Calculated properties

Si5GeN8 (Pm), C substituting for N (site 7 of 8), 1 in 24 | GGA-PBE (remark: doubtful) | largest spin moment on one atom: 0.227 μB
LuFeGaO₄ (Cm) | GGA-PBE | largest spin moment on one atom: 3.565 μB
Zn2SSe (P-4m2), neutral Zn-on-S antisite, 32-atom cell | GGA-PBEsol | largest spin moment on one atom: 0.252 μB
Cu₃In₂AlO₆ (C2/m), neutral In monovacancy, 36 atoms per supercell | GGA-PBEsol | largest spin moment on one atom: 0.224 μB
MnZnF₄ (Cmmm) | revPBE | largest spin moment on one atom: 4.650 μB
W₃MoO₁₂ (Cm), O-site N (site 6 of 7), 8.33% N substitution | r²SCAN (remark: doubtful) | largest spin moment on one atom: 0.592 μB
Cs₂CuF₆ (Fm3̄m) | SCAN | largest spin moment on one atom: 0.658 μB
CdCuF4 (I4/mcm) | GGA-PBE | largest spin moment on one atom: 0.706 μB
MnB2 (P6/mmm), neutral O interstitial, 24-atom cell | WC (remark: doubtful: differences from other cells or methods may come from unequal k-meshes, smearings or other settings) | largest spin moment on one atom: 2.080 μB
ScInAl₂O₆ (R3), Al-site Cd (site 1 of 2), substitution level 1/8 | GGA-PBE | largest spin moment on one atom: 0.084 μB
MnAsS₃, 2D form | HSE (remark: not the ground state) | largest spin moment on one atom: 3.397 μB
VO₂ (Pnma), (0 0 1) surface plane, slab thickness = 4.2 Å | GGA-PBEsol | largest spin moment on one atom: 1.058 μB
ScSbSeTe₂ (Cm), Sc-site Pb (9-fold site), substitution level 1/6 | B3LYP | largest spin moment on one atom: 0.084 μB
Na17CdSb6 (P-62m) | GGA-PBE (remark: doubtful) | largest spin moment on one atom: 0.000 μB
CdCl2-type CoCl₂, 2D form, layer number N = 1 | LDA (VWN) | largest spin moment on one atom: 2.487 μB
MnSb2F12, sheet | r2SCAN+rVV10 | largest spin moment on one atom: 4.255 μB